Calculated properties

Y3As2Te in P-3m1 / r²SCAN / E<sub>f</sub> -1.8 eV/atom
GeMgP<sub>2</sub> in I-42d, #122 / r²SCAN / lattice thermal conductivity along the a axis at room temperature from the Boltzmann transport equation with r2SCAN 22.57 W/m-K / r2SCAN lattice thermal conductivity κ<sub>L</sub> in the b direction at room temperature from the phonon Boltzmann equation 22.57 W/m-K / lattice contribution to the c-axis thermal conductivity at room temperature from Boltzmann transport theory at the r2SCAN level 25.86 W/m-K / Λ<sub>50</sub> at room temperature (phonon BTE, r2SCAN) 197.0 nm / Tr(κ<sub>L</sub>)/3 of the isotopically pure material at room temperature (BTE, r2SCAN functional) 24.99 W/m-K / 4-phonon to total scattering rate ratio for heat-carrying modes (phonon BTE, r2SCAN, 300 K) 6.4 %
As<sub>2</sub>In<sub>2</sub>Rb in P6<sub>3</sub>/mmc, #194, spin-orbit: if heavy / r²SCAN / electrical resistivity of a square nanowire 8 nm wide at room temperature (r2SCAN, with any SOC correction) 86.4 uOhm cm
CuLa<sub>3</sub>Se<sub>7</sub>Sn in P6<sub>3</sub>, #173 / r²SCAN+rVV10 / cell volume per atom 26 Å^3/atom
Ba<sub>3</sub>CdGa in Cmcm, #63 / r²SCAN+rVV10 / B<sub>0</sub> 17 GPa
δ-Lu<sub>6</sub>O<sub>12</sub>U, temperature: 300, grain: 20, mass of: U, mass: 183.8 / Boltzmann equation in r²SCAN, with U's mass set to 183.8 / mean phonon thermal conductivity κ<sub>ph</sub> for 20 nm grains at room temperature from the Boltzmann transport equation with r2SCAN force constants and an altered mass for one atomic species 2.04 W/m-K
CdMg<sub>5</sub>S<sub>6</sub> (11-21) in P31m, #157 / r²SCAN / surface formation energy 0.8 J/m²
AsGeSe in Pnna, #52 / AMSET without the carriers' screening of phonons (r²SCAN's bands fitted to HSE06's, with spin-orbit coupling) / thermoelectric power from AMSET for 10¹⁹ holes/cm³ at 600 K 532 μV K⁻¹ / polar optical phonon scattering rate of holes in the pure crystal at 600 K 156.7 per ps